According to r²SCAN+rVV10, a Pca2_1 HfO2 (001) slab in vacuum (6 cation layers) (polar axis c, 1×2 cell, with 2 × (OH⁻ added on the positive face and H⁺ added on the negative face), doped with 1 N for O and 1 F for O per 52 Å² cell, dopants in the outermost cation layer at the polarization's negative face) (remark: not checked against measurements) has a solution energy (taking up HF and NH3 and giving off H2O) of 0.161 eV per N.